the gas-phase oxidative addition RhCp + PH3 → RhH(PH2)Cp / PW6B95-D3(BJ)//ωB97X-D3(BJ) (remark: the same calculation in ωB97M-V missed its lab check on activation energies; one step's saddle wasn't found in DFT) / enthalpy of the transition state at 298 K relative to the separated reactants for step 2 of 2 on the triplet pathway -110.7 kJ/mol
the gas-phase ligand exchange Rh(acac)(cod) + BCl3 → Rh(cod)Cl + BCl2OC(CH3)(CHC(CH3)(O)), acac: acetylacetonate, cod: 1,5-cyclooctadiene / PW6B95-D3(BJ)//ωB97X-D3(BJ) (remark: not checked against measurements) / enthalpy change at 298 K from the separated reactants to the singlet activated complex of step 1 of 2 -7.9 kJ/mol
gas-phase proton-transfer reaction W(OH)3Br2 + H2O → W(OH)4Br + HBr / PW6B95-D3(BJ)//ωB97X-D3(BJ) (remark: the same calculation in ωB97M-V missed its lab check on activation energies; strong spin-orbit coupling is left out) / transition-state enthalpy at 298 K relative to the separated reactants, doublet path, step 2 of 2 -2.3 kJ/mol
gas-phase oxidative addition Rh(hfac)(CO) + CH4 → RhH(hfac)(CH3)(CO), hfac: hexafluoroacetylacetonate / PW6B95-D3(BJ)//ωB97X-D3(BJ) (remark: the same calculation in ωB97M-V missed its lab check on activation energies) / enthalpy change at 298 K from the separated reactants to the singlet activated complex of step 2 of 2 -18.1 kJ/mol
O-atom transfer Ir(CH2CHCH2)(CO)3(g) + N2O(g) → IrO(CH2CHCH2)(CO)3(g) + N2(g) / ωB97M-V//ωB97X-D3(BJ) (remark: this method missed its lab check on activation energies; a far lower saddle may exist) / enthalpy change at 298 K from the separated reactants to the singlet activated complex of step 1 of 2 179.0 kJ/mol
gas-phase ligand exchange NbH3Cp2 + AlCl3 → NbH3CpCl + AlCpCl2 / r2SCAN-D4//ωB97X-D3(BJ) (remark: not checked against measurements) / enthalpy change at 298 K from the separated reactants to the singlet activated complex of step 1 of 2 65.9 kJ/mol
gas-phase ligand-exchange reaction Hf(N(CH3)2)4 + BCl3 → Hf(N(CH3)2)3Cl + BCl2N(CH3)2 / r2SCAN-D4//ωB97X-D3(BJ) (remark: not checked against measurements) / enthalpy change at 298 K from the separated reactants to the singlet activated complex of step 2 of 2 -147.3 kJ/mol
gas-phase protolysis SiH(N(CH3)2)3 + HI → SiHI(N(CH3)2)2 + HN(CH3)2 / r2SCAN-D4//ωB97X-D3(BJ) (remark: the same calculation in ωB97M-V missed its lab check on activation energies) / enthalpy change at 298 K from the separated reactants to the singlet activated complex of step 2 of 2 -19.5 kJ/mol
the gas-phase ligand exchange NiH(tmeda)Cl + BH3 → NiH2(tmeda) + BH2Cl, tmeda: tetramethylethylenediamine / PW6B95-D3(BJ)//ωB97X-D3(BJ) (remark: not checked against measurements; a ground state's spin is unsure) / enthalpy of the transition state at 298 K relative to the separated reactants for step 1 of 2 on the triplet pathway -6.3 kJ/mol
the gas-phase ligand exchange ReCl5 + BH3 → ReHCl4 + BH2Cl / PW6B95-D3(BJ)//ωB97X-D3(BJ) (ωB97X-V for some structures) (remark: not checked against measurements; strong spin-orbit coupling is left out) / enthalpy of the transition state at 298 K relative to the separated reactants for step 2 of 2 on the triplet pathway -39.5 kJ/mol
the gas-phase ligand exchange Pt(CH2CHCH2)2 + BH3 → PtH(CH2CHCH2) + BH2CH2CHCH2 / PW6B95-D3(BJ)//ωB97X-D3(BJ) (remark: not checked against measurements) / enthalpy change at 298 K from the separated reactants to the singlet activated complex of step 1 of 2 2.1 kJ/mol
gas-phase reaction MoH2Cp2 + Si(OCH3)(OSiH3)3 → MoH(OSi(OSiH3)3)Cp2 + CH4, second reactant: a molecular model of a methoxy group; surface modeled: silica / PBE0-D3(BJ)//ωB97X-D3(BJ) (remark: not checked against measurements) / enthalpy change at 298 K from the separated reactants to the singlet activated complex of step 2 of 2 79.6 kJ/mol